DFT results

## InGaZnO4 with an amorphous structure, In atom (neighbours O at 2.05, 2.11, 2.22, 2.25, 2.27 and 2.61 Å; nearest metal Zn at 3.04 Å; 2.66 Å from the defect) at interstitial H (charge +1; as a hydroxyl; nearest metals Ga at 2.4 Å, In at 2.5 Å, In at 2.7 Å, In at 2.9 Å and In at 3.0 Å)
LAK on r2SCAN geometries results
remark: such values missed their lab check, which had only other elements; a learned potential made the glass
quadrupole coupling C_Q of ¹¹⁵In: -337 MHz
field-gradient asymmetry η: 0.13